Calculated properties

With r2SCAN+rVV10, we obtain for tetragonal MgHgCd2S4 [I-42m] a magnetic moment of 0.00 μB/atom.
Calculations on hexagonal CaHgSn [P6_3mc] with r2SCAN+rVV10 yield a magnetic moment of 0.00 μB/atom.
Calculations on 27R-SiC with r2SCAN+rVV10 yield a magnetic moment of 0.00 μB/atom.
With r2SCAN, we obtain for hexagonal Zn2Co3O8 [P6_3mc] (remark: the magnetic order is undecided) a magnetic moment of 0.23 μB/atom.
With r2SCAN, we obtain for rhombohedral VNiRh2 [R-3m] (remark: the magnetic order is undecided) a magnetic moment of 0.12 μB/atom.
With r2SCAN, we obtain for monoclinic Na3PdIn3O8 [C2/m] a magnetic moment of 0.00 μB/atom.
With HSE06, we obtain for monoclinic CrTi2O5 [C2/c] a magnetic moment of 0.25 μB/atom.
With r2SCAN+rVV10, we obtain for layered LiMoO2 [R-3m] a magnetic moment of 0.00 μB/atom.
With r2SCAN, we obtain for orthorhombic Na4Mn2O5 [Fddd] a magnetic moment of 0.00 μB/atom.
With r2SCAN, we obtain for tetragonal GaTiN2 [P4/mmm] a magnetic moment of 0.00 μB/atom.
With r2SCAN+U, we obtain for tetragonal K3MgCo2F9 [P4/mmm] a magnetic moment of 0.00 μB/atom.
With r2SCAN, we obtain for hexagonal Yb2Fe3O7 [P6_3/mmc] a magnetic moment of 0.00 μB/atom.
Calculations on NiAs-type PtBi [P63/mmc] with r2SCAN yield a magnetic moment of 0.00 μB/atom.
Calculations on CuCrO4 [Cmcm] with r2SCAN+U+rVV10 yield a magnetic moment of 0.00 μB/atom.
Calculations on rhombohedral Cs6Na2MnW6O24·12H2O [R-3m] with r2SCAN+U+rVV10 (remark: the magnetic order is undecided) yield a magnetic moment of 0.04 μB/atom.
Calculations on quadruple perovskite LaMn3Cr4O12 with r2SCAN+U yield a magnetic moment of 0.00 μB/atom.
Calculations on tetragonal Ba2NbVO6 [I4/mmm] with r2SCAN yield a magnetic moment of 0.00 μB/atom.
With r2SCAN, we obtain for rhombohedral GaV2MoO6 [R3] a magnetic moment of 0.00 μB/atom.
With r2SCAN, we obtain for Mg2V2O7 [C2/m] a magnetic moment of 0.00 μB/atom.
With r2SCAN+rVV10, we obtain for monoclinic ordered Zr0.5Ti0.5Se2 [P2/m] a magnetic moment of 0.00 μB/atom.
Calculations on orthorhombic ErCoSi [Pnma] with r2SCAN (remark: 4f moments left out) yield a magnetic moment of 0.00 μB/atom.
With r2SCAN, we obtain for orthorhombic TaFeB3 [Cmcm] a magnetic moment of 0.00 μB/atom.
With PBEsol, we obtain for C15 HfNi2 a magnetic moment of 0.00 μB/atom.
Calculations on hexagonal ZrFe3 [P6_3/mmc] with r2SCAN yield a magnetic moment of 1.51 μB/atom.